Simulation summary

compound, case, functional, remark, "apparent activation barrier, referenced to the gas-phase reactant [eV]"
the reaction Ru(C6H6)(tmm)* → Ru(cyclo[CCHCHCHCHCH])(tmm)* + H* on Ru(0001) precovered with 10.1 O per nm², "1.59 nm² cell, tmm: trimethylenemethane", optB88-vdW//rev-vdW-DF2, the same calculation in rev-vdW-DF2 missed its lab check on clean surfaces' barriers; any barrier to entering the layer is left out, -0.20